DFT results

4H-SiC, Be_{Si}–B_{C} pair, 4H polytype, charge 0, spin 1/2, on the hexagonal site of Si and the quasi-cubic site of C, about Cs symmetry, nucleus: C with 4 Si at 1.89 to 1.90 Å, 2.95 Å from the atom with the most spin, mean of 2 alike
functional: r2SCAN on HSE06 geometries
remark: this charge is never the stable one; probably depends on the cell's size
net spin on the atom (in its Voronoi cell): 0.029 electrons